Calculated properties

tungsten monocarbide (space group #187), P interstitial (P_i), alternative low-energy site, P coordinated by 3 C, 1.68 Å from the nearest ideal C position by DFT (r2SCAN) => shortest phosphorus-carbon distance 1.79 Å